CH2C(C)C(C)CH2O/Ru(0001) / rev-vdW-DF2 / shortest C-Ru distance (adsorbate C, surface Ru): 1.98 Å / shortest O-Ru distance (adsorbate O, surface Ru): 2.16 Å / max. C-C bond length (adsorbate): 1.52 Å / C–O bond distance in the adsorbate: 1.47 Å